First-principles data

crystal	space group	functional	remark	conduction-band effective mass [m0]
Al3As2P	I-4m2, No. 119	DFT-LDA	doubtful	0.31
GeMgTe2	R-3m, No. 166	r2SCAN meta-GGA	doubtful	0.20